Calculated properties

At the r2SCAN ΔSCF on r2SCAN+rVV10 geometries level, a W atom (in C5O5W; bonded to 5 C, and to 3 Ru of the surface) of the adsorbed product of the step W(CO)6 → W(CO)5* + CO* on bare Ru(0001) surface (areal coverage of 0.99 per square nanometer) (remark: its lab check passed, but had no case like this; its calibration, in a metal, may not carry over; the product may have lower forms; less sure for a transition metal in a compound) shows a W 4f7/2 core-level binding energy relative to E<sub>F</sub> (calibrated against one experimental peak) of 31.14 eV.
At the r2SCAN molecular dynamics level, a lattice O atom given an initial recoil energy in InGaZnO<sub>4</sub> (IGZO) (layered, Ga/Zn-ordered structure, axes b < a < c, bonded to 2 Ga and 2 Zn, 182-atom cell at 0 K, kicked about 3° off [-100], 58° from pointing at a bonded neighbour, on a line that passes 0.5 Å from the Ga atom 3.9 Å ahead, one trajectory after a recoil of 24.8 eV) (remark: may be off, as a trajectory didn't conserve energy well) shows a t(E<sub>pot</sub>,max) of 19.5 fs, a displacement of the primary knock-on atom from its lattice site at maximum potential energy of 2.80 Å, a shortest Ga-Ga interatomic distance in the supercell during the trajectory of 2.89 Å, a shortest Ga-In interatomic distance in the supercell during the trajectory of 2.78 Å, a shortest Ga-O interatomic distance in the supercell during the trajectory of 1.29 Å and a shortest Ga-Zn interatomic distance in the supercell during the trajectory of 2.80 Å.
At the hybrid DFT (HSE06) level, interstitial O near the interface of amorphous Al2O3 on bixbyite In2O3(001) (0.0 Å into the amorphous Al2O3 from interface 2, bonded to 2 Al + 1 O at charge +2, bonded to 4 In at charge -2) (remark: one site in one model; one charge is only metastable; its depth differs with its charge; this method missed its lab check) shows a thermodynamic charge transition level ε(0/-1) above the valence-band maximum of bixbyite In<sub>2</sub>O<sub>3</sub> of 3.16 eV, a transition level below conduction band of bixbyite In2O3 (0/-1) of -0.55 eV, a trap energy E<sub>T</sub> − E<sub>V</sub> for the 0/-1 transition, with respect to the a-Al<sub>2</sub>O<sub>3</sub> valence band of 2.69 eV and a trap depth below the conduction band of amorphous Al<sub>2</sub>O<sub>3</sub>, 0/-1 transition of 2.75 eV.
According to r2SCAN+rVV10, the band of the skeletal bend at CH bonded to two C (mixed with the C-C stretch of CH bonded to two C; the highest in wavenumber of 3 such; 2 modes per cell) at the reacting site after the step N-H* + SiPh(OMe)3 → N-SiPh(OMe)2* + MeOH on β-Si3N4(0001) with 6.0 NH2 and 6.0 NH per nm² (1.5 nm² cell) (remark: the product may have lower forms) has a participation of the named motion in the band of 43 %.
At the r2SCAN ΔSCF on r2SCAN+rVV10 geometries level, a surface O atom (bonded to 2 Zr, and to Al of the adsorbate; level with the adsorbate-free surface's top heavy atom) beside intact adsorbed AlCl3 on bare monoclinic ZrO2(-111) (coverage 0.75 per nm²) (remark: its lab check passed, but had no case like this; at best metastable, as a reacted form is lower) shows an E<sub>B</sub>(O 1s) (adsorbate-free surface E<sub>vac</sub> = 0, calibrated to one experimental line) of 535.30 eV, an O 1s binding energy shift relative to the substrate peak of 0.16 eV, an O 1s BE shift from the substrate line (initial-state part only) of -0.40 eV and an O 1s XPS shift due to final-state effects, measured from the substrate's own peak of 0.56 eV.
According to ωB97X-D3(BJ), the gas-phase protolysis Ir(acac)(CO)2 + (CH3)2NNH2 → Ir(CH3N(CH3)NH)(CO)2 + Hacac (Hacac: acetylacetone (enol), acac: acetylacetonate) has an activation entropy at 298 K and 1 bar relative to the separated reactants on the singlet surface of -188.0 J/(mol K) and a ΔZPE‡ (singlet, relative to separated reactants) of 1.6 kJ/mol.
According to RPBE//rev-vdW-DF2, HCOO on Mo(321) at an initial Cp coverage of 2.4 nm⁻² (simulation cell of 1.67 nm² in the surface plane) (remark: the same calculation in rev-vdW-DF2 missed its lab check on clean surfaces; the layer has a lower arrangement that the search missed) has a formation energy (gas-phase references: H<sub>2</sub>O, CH<sub>4</sub>, H<sub>2</sub>) of 0.88 eV.
At the DFT-PBEsol level, layered hexagonal GaN co-doped with 16.7 cat% Zn and 16.7 cat% Zr, held flat (in-plane cell vectors of the wurtzite phase's (0001) plane scaled by -2% biaxial strain, one special quasi-random Ga<sub>32</sub>Zn<sub>8</sub>Zr<sub>8</sub>N<sub>48</sub> cell) (remark: not checked against measurements) shows an energy relative to the wz film of 433.8 meV per formula unit.